When Sc5TiN6 (C2/m, No. 12) is calculated with r2SCAN meta-GGA, the ρ × λ (worst axis) is 23.3 ×10⁻¹⁶ Ω m².
We ran r2SCAN meta-GGA on Pr3Al4Si6 (P-3m1, No. 164) and found that its ρ × λ (worst axis) is 120 ×10⁻¹⁶ Ω m².
When Sc3PdGaAl2Ge2 (Amm2, No. 38) is calculated with r2SCAN meta-GGA, the ρ × λ (worst axis) is 29.7 ×10⁻¹⁶ Ω m².
When BaCaAl (I4mm) is calculated with r2SCAN meta-GGA, the ρ × λ (worst axis) is 77.8 ×10⁻¹⁶ Ω m².
We ran r2SCAN meta-GGA on La5Cu2Au3Al15 (I4mm, No. 107) and found that its ρ × λ (worst axis) is 32.1 ×10⁻¹⁶ Ω m².
We ran r2SCAN+rVV10 on Ag2PdGeSe4 (I-4, No. 82) and found that its ρ × λ (worst axis) is 25.9 ×10⁻¹⁶ Ω m².
We ran r2SCAN meta-GGA on Au3ZnGa (P21/m) and found that its ρ × λ (worst axis) is 17.0 ×10⁻¹⁶ Ω m².
We ran r2SCAN meta-GGA on ScMg3Pt12 (P4/mmm) and found that its ρ × λ (worst axis) is 11.7 ×10⁻¹⁶ Ω m².
We ran r2SCAN+rVV10 on ordered VTe1.5Se0.5 (Pm, No. 6) and found that its ρ × λ (worst axis) is 102 ×10⁻¹⁶ Ω m².
When Y2Co3Ni (R-3m, No. 166) is calculated with r2SCAN meta-GGA, the ρ × λ (worst axis) is 38.3 ×10⁻¹⁶ Ω m² and the spin polarization P of the electric current is 30 %.
We ran r2SCAN meta-GGA on ZrZn2Sn (P4/mmm, No. 123) and found that its ρ × λ (worst axis) is 15.6 ×10⁻¹⁶ Ω m².
We ran r2SCAN meta-GGA on La4O2Se3 (C2/m, No. 12) and found that its ρ × λ (worst axis) is 170 ×10⁻¹⁶ Ω m².